Simulation summary

rhombohedral tantalum niobium telluride TaNbTe4 (R3m) / r²SCAN / electronic density of states near the Fermi level (within about 0.2 eV) 0.702 states/eV per atom
tetragonal Au-Cu-Al compound AuCu2Al (P4/mmm), constrained to the PdCu2Al lattice / HSE06 / electronic density of states near the Fermi level (within about 0.2 eV) 0.226 states/eV per atom / average Fermi velocity 13.46 10⁵ m/s
tetragonal Mn-Pt-Pd-Ni compound Mn2PtPdNi2 (P4/mmm) / r2SCAN+SOC / electronic density of states near the Fermi level (within about 0.2 eV) 0.591 states/eV per atom / maximum site-projected spin moment 3.935 μ_B / highest atom-resolved orbital moment mL in absolute value 0.061 μ_B
SmNiRuGe2 (I-4m2), at 3 GPa / GGA-PBEsol / electronic density of states near the Fermi level (within about 0.2 eV) 2.000 states/eV per atom / spin polarization P close to the Fermi level 78.04 % / maximum site-projected spin moment 5.538 μ_B
CaLaPt2Si4 (Amm2) / N12 / electronic density of states near the Fermi level (within about 0.2 eV) 0.383 states/eV per atom
cubic Hf-Ta compound HfTa (Pm-3m) / r²SCAN / electronic density of states near the Fermi level (within about 0.2 eV) 1.819 states/eV per atom / average Fermi velocity 4.304 10⁵ m/s
tetragonal Hf-Pt-Ni compound HfPt2Ni (I4/mmm) / LDA / electronic density of states near the Fermi level (within about 0.2 eV) 0.522 states/eV per atom / average Fermi velocity 3.679 10⁵ m/s
TlGeTe3 (P21/m), at 2 GPa / r²SCAN (remark: doubtful: the cells may differ in a second way, such as a distortion that only some of them made, so their differences needn't come from the stated change) / electronic density of states near the Fermi level (within about 0.2 eV) 0.354 states/eV per atom
tetragonal lanthanum arsenide La2As (I4/mmm) / GGA-PBEsol / electronic density of states near the Fermi level (within about 0.2 eV) 1.294 states/eV per atom
orthorhombic tungsten indium oxide WInO4 (Cmmm), uniaxial strain ∥ [010]: +1% / HSE06 (remark: doubtful: the k-mesh, or the interpolation on it, may be too coarse) / electronic density of states near the Fermi level (within about 0.2 eV) 0.056 states/eV per atom
cubic scandium bismuth nitride Sc3BiN (Pm-3m), constrained to the Sc3InN lattice / LDA+SOC / electronic density of states near the Fermi level (within about 0.2 eV) 0.825 states/eV per atom
La2SbBr2 (P-3m1) / SG4 / electronic density of states near the Fermi level (within about 0.2 eV) 0.408 states/eV per atom
rhombohedral La-Ni-Ag-Ga compound La4NiAg2Ga (R-3m) / GGA-PBEsol / electronic density of states near the Fermi level (within about 0.2 eV) 0.855 states/eV per atom
hexagonal calcium nickel silicide CaNi3Si2 (P6/mmm), +2% (10-10) biaxial strain / r²SCAN / electronic density of states near the Fermi level (within about 0.2 eV) 0.606 states/eV per atom / E_strain 9.099 meV atom⁻¹ / mean biaxial stress (tension positive) 5.222 GPa
La4PdAg3 (Pmm2), +0.75% biaxial strain in the (001) plane / HISS+SOC / electronic density of states near the Fermi level (within about 0.2 eV) 0.715 states/eV per atom / E_strain 0.533 meV atom⁻¹ / mean biaxial stress (tension positive) 0.364 GPa
tetragonal Ta-W-Ru compound Ta2W2Ru (I4/mmm) / LDA / electronic density of states near the Fermi level (within about 0.2 eV) 0.757 states/eV per atom
tetragonal tantalum niobium cobalt silicide TaNbCo2Si4 (P-4m2) / HSE06 / electronic density of states near the Fermi level (within about 0.2 eV) 0.470 states/eV per atom
tetragonal Au-Zn compound Au5Zn3 (P4/mmm), at 5 gigapascals / r2SCAN+D3(BJ)+SOC / electronic density of states near the Fermi level (within about 0.2 eV) 0.220 states/eV per atom
PtAg3 (Pm-3m), +3.6% shear strain between [001] and [110] / LDA / electronic density of states near the Fermi level (within about 0.2 eV) 0.280 states/eV per atom / average Fermi velocity 8.628 10⁵ m/s
orthorhombic NbGeO4 (Cmmm) / GGA-PBEsol / electronic density of states near the Fermi level (within about 0.2 eV) 0.261 states/eV per atom
Nb4W2RhCu (R-3m) / HSE06 / electronic density of states near the Fermi level (within about 0.2 eV) 0.541 states/eV per atom
tetragonal Nb-Mn-Ni compound NbMnNi2 (I4/mmm), constrained to the MoMnNi2 lattice / GGA-PBEsol / electronic density of states near the Fermi level (within about 0.2 eV) 0.690 states/eV per atom / average Fermi velocity 3.335 10⁵ m/s / spin polarization P close to the Fermi level -12.90 % / Voigt–Reuss–Hill shear modulus 108.3 GPa / VRH-averaged elastic modulus E 285.4 GPa / C11 330.8 GPa
Mn2SeTe (Pmmn), +1% biaxial strain in the (001) plane / r²SCAN (remark: not the ground state) / electronic density of states near the Fermi level (within about 0.2 eV) 0.124 states/eV per atom / spin polarization P close to the Fermi level 47.06 % / maximum site-projected spin moment 4.515 μ_B / E_strain 1.502 meV atom⁻¹ / mean biaxial stress (tension positive) 1.106 GPa
rhombohedral Sc-Rh-Zn-Sn compound Sc2Rh4ZnSn (R-3m) / r2SCAN+rVV10 / electronic density of states near the Fermi level (within about 0.2 eV) 0.168 states/eV per atom